r2SCAN predicts that Al$_{5}$Ni$_{3}$Mn$_{2}$ (space group C2/m, #12) has a ΔE$_{f}$ of -0.46 eV atom⁻¹. r2SCAN gives Pd$_{6}$PrKO$_{8}$ (space group Pm-3, #200) a ΔE$_{f}$ of -1.22 eV atom⁻¹. r2SCAN gives ZnFe$_{5}$B$_{2}$ (space group I4/mcm, #140) a ΔE$_{f}$ of -0.09 eV atom⁻¹. r2SCAN predicts that Hf$_{3}$NiS$_{6}$ (space group C2/m, #12) has a ΔE$_{f}$ of -1.58 eV atom⁻¹.